Calculated properties

Crystal	Space group	System	experimental value	Functional	Remark	Result
lithium zinc phosphide (LiZnP)	F-43m	+0.75% uniaxial strain parallel to [110]	-	WC	doubtful	electron band mass 0.32 m_0
ordered MgSe0.25Te0.75	P-4m2	-	-	PBEsol	-	average volume per atom 31.4 Å^3/atom
Mo6IrPt	Pm-3	-	-	PBE	-	formation energy per atom -0.10 eV/atom
AuZn2	I4/mmm	+2.25% uniaxial strain along [110]	-	vdW-DF-cx	without LO-TO splitting	highest-frequency Γ mode without LO–TO splitting 227 1/cm
AsSbSTe2	-	free-standing 2D crystal, in-plane strain: +2%, biaxial	-	LDA (VWN)	-	computed band gap Eg 0.56 eV
LaYRu4Sb4	C2/m	+1.5% uniaxial strain parallel to [001]	-	MACE-MPA-0 (machine-learned potential)	-	energy relative to the unstrained structure 1.423 meV per atom; uniaxial stress (+ tensile, − compressive) 1.438 GPa
Hf2ZrTiO8	P-42m	-	-	r²SCAN	doubtful	harmonic average of the effective mass of holes over crystal directions 2.376 m_0
Ta2Nb2AsP3	Pmm2	-2.4% uniaxial strain along [100]	-	r²SCAN+rVV10	doubtful: the k-mesh, or the interpolation on it, may be too coarse	density of states within about 0.2 eV of the Fermi energy 0.108 states/eV per atom
MnFeCo3Ni3	R-3m	biaxially strained by +1.6% in the (0001) plane	-	LDA	-	net magnetic moment μ 1.31 μB/atom
ReTe2	-	sheet	-	PBEsol	-	work function Φ 3.85 eV
chalcopyrite CuBS2	-	-	-	PBEsol	-	harmonic average of the effective mass of holes over crystal directions 0.680 m_0
ScInAl2O6	R32	R32 order with 100% unlike pairs	-	r²SCAN	doubtful: it includes the strain energy of another functional's geometry	total energy with respect to the R3-ordered phase 3.931 meV per atom
epsilon-FeSi-type nickel monosilicide	-	-1.5% uniaxial strain parallel to [111]	unstrained NiSi (Pnma): density = 5.927 g/cm³ (X-ray)	PBE	-	lattice parameter along the a axis 4.511 Å; density ρ 6.279 g/cc; mean nearest-neighbour distance 2.363 Å; shortest Si–neighbor distance in the first coordination shell 2.341 Å; longest Si–X distance (X = first-shell neighbor) 2.453 Å; strain averaged over the two transverse directions 0.514 %
Ga6AlSb3As4	R3m	-	-	PET-OMat-S (machine-learned potential)	-	wavenumber of the lowest-lying optical phonon at the Brillouin zone centre (negative if imaginary) 28.94 1/cm
Mn2Ir4HgGe	R-3m	-	-	PBE	-	density of states within about 0.2 eV of the Fermi energy 0.595 states/eV per atom; spin polarisation in the vicinity of the Fermi level 87.00 %; largest atomic spin magnetic moment 3.416 μB
CdSbS2Br	C2/m	+3% strain along [100], no Poisson relaxation	-	r²SCAN	-	energy relative to the unstrained structure 3.395 meV per atom; uniaxial stress (+ tensile, − compressive) 1.388 GPa